Computed values

Compound; Space group; Functional; Strain at the best match to diamond(001) that keeps its symmetry [%]; Smallest cell that fits diamond(001) within 2% [Å²]; Strain at the best simple match to diamond(001) that keeps its symmetry [%]; Strain at the best simple match to diamond(001) [%]
Pa2HfSiN2; I-4m2, No. 119; r2SCAN; 0.2; 13; 0.2; 0.2